Simulation summary

r2SCAN run on Σ55 (756)[11-2] symmetric tilt grain boundary in fcc Al finished: minimum Al-Al distance = 2.63 Å